Computed values

Be4TiV (space group F-43m, cubic), point defect Zr(Ti), 25% Zr by DFT (PBE) -> DOS within ~0.4 eV of EF 0.522 states/eV per atom, spin polarization near EF -38.28 %, total magnetization of the cell 10.12 Bohr magnetons, largest atomic spin magnetic moment 1.433 Bohr magnetons
Ti2NbMoAl12 (space group Pmmm, orthorhombic), point defect Al(Ti)^0, 32-atom cell by DFT (PBEsol) -> DOS within ~0.4 eV of EF 0.338 states/eV per atom
SnSi5C4Ge2 (space group P3m1, trigonal) by PBE+D3 -> DOS within ~0.4 eV of EF 0.182 states/eV per atom
ThAl3 (space group P63/mmc, hexagonal), point defect C(i)^0, 24-atom cell by DFT (PBEsol) -> DOS within ~0.4 eV of EF 0.490 states/eV per atom
CuO (space group P42/mmc, tetragonal), point defect O(i)^0, 32-atom cell by DFT (PBEsol) -> DOS within ~0.4 eV of EF 0.512 states/eV per atom
MoTaS4 (space group P-6m2, hexagonal), point defect V(S)^0 (next to 3 Ta), 24-atom cell by rev-vdW-DF2 -> DOS within ~0.4 eV of EF 0.247 states/eV per atom
Ta2W2SSe7 (space group Pm, monoclinic) by r²SCAN+rVV10 -> DOS within ~0.4 eV of EF 0.317 states/eV per atom
Ni3Al5 (space group P4/mmm, tetragonal) by DFT (PBE) -> DOS within ~0.4 eV of EF 0.311 states/eV per atom
NbSnS4 (space group P3m1, trigonal), substitutional vanadium on the Nb site, 1 in 4 by DFT (PBE) -> DOS within ~0.4 eV of EF 0.301 states/eV per atom, spin polarization near EF 23.47 %, total magnetization of the cell 2.488 Bohr magnetons, largest atomic spin magnetic moment 1.681 Bohr magnetons
Pt5CdAs (space group P4/mmm) by DFT (PBE) (remark: doubtful) -> DOS within ~0.4 eV of EF 0.433 states/eV per atom
Cr3Si (space group Pm-3n, cubic), point defect Ge(Si), 1 in 8 by r²SCAN+rVV10 -> DOS within ~0.4 eV of EF 0.649 states/eV per atom
HfZr2TiSi4 (space group Pm, monoclinic), point defect Nb(Zr) (site 1 of 2), 12.5% Nb by PW91 -> DOS within ~0.4 eV of EF 0.358 states/eV per atom
Hf2CSn MAX phase by DFT (PBE) (remark: doubtful) -> DOS within ~0.4 eV of EF 0.345 states/eV per atom
InH2F (space group P4/mmm, tetragonal), point defect O(F), 1 in 8 by DFT (PBEsol) -> DOS within ~0.4 eV of EF 0.117 states/eV per atom
ZrV2W3Si3 (space group Amm2, orthorhombic) by LAK -> DOS within ~0.4 eV of EF 0.514 states/eV per atom
Re2B (space group I4/mcm) by DFT (PBE) -> DOS within ~0.4 eV of EF 0.467 states/eV per atom
L12 NbCo3 by DFT (PBE) -> DOS within ~0.4 eV of EF 1.008 states/eV per atom
PdSeS (space group P213, cubic) by LAK (remark: doubtful: the average over energy may be far from the value at the Fermi level itself, and can even change the other way) -> DOS within ~0.4 eV of EF 0.543 states/eV per atom
SnGe (space group Pm), P substituting for Ge (next to 2 Ge and 2 Sn), 12.5% P by DFT (LDA) -> DOS within ~0.4 eV of EF 0.142 states/eV per atom
ZrCuSi2 (space group P4/nmm), under -1% of biaxial strain in the (001) plane (on the ordered crystal's own axes) by DFT (LDA) -> DOS within ~0.4 eV of EF 0.344 states/eV per atom
Fe (space group Fm-3m, cubic) by DFT (PBE) (remark: doubtful) -> DOS within ~0.4 eV of EF 1.608 states/eV per atom
WTaTe4 (space group P-6m2), Sc substituting for W, 25% Sc by rev-vdW-DF2 -> DOS within ~0.4 eV of EF 0.661 states/eV per atom
SnSi4GeC4 (space group Cm, monoclinic) by DFT (LDA) -> DOS within ~0.4 eV of EF 0.089 states/eV per atom
CuZnO2 (space group P3m1, trigonal), point defect F(O) (site 3 of 6), 1 in 18 by DFT (r2SCAN) -> DOS within ~0.4 eV of EF 0.643 states/eV per atom